DFT results

formula; space group; theory; volume [Å³ per atom]
Ba₂AgZn; P4/mmm, #123; r2SCAN; 34.0